Computed values

Task: estimate the r2SCAN meta-GGA result for ThTc$_{2}$ [P6$_{3}$/mmc, no. 194].
Answer: elastic constant (C11) 211 GPa, elastic constant (C12) 206 GPa, elastic constant (C13) 126 GPa, elastic constant (C33) 216 GPa and elastic constant (C44) 10.7 GPa

Q: What does r2SCAN meta-GGA give for Ge$_{5}$Te$_{4}$S [Imm2, no. 44]?
A: The r2SCAN gap without the coupling is 0.34 eV.

Task: estimate the r2SCAN+rVV10 result for Na$_{4}$PmTb$_{3}$Te$_{8}$ [R-3m, no. 166].
Answer: electron mass (in the ab plane) 0.42 m_e and electron mass (along c) 0.63 m_e

Q: What does r2SCAN+rVV10 give for C15H15NO6S [P-1]?
A: The distance to the next valence band is 0.02 eV.